Simulation summary

formula, functional, remark, thermochemical threshold at 0 K [eV]
gas-phase dissociative electron attachment e⁻ + Mo(NtBu)(OH) → Mo(OH)⁻ + NtBu, CCSD(T)//ωB97X-D3(BJ), not checked against measurements; some of this molecule's thresholds have a large triples correction, 4.39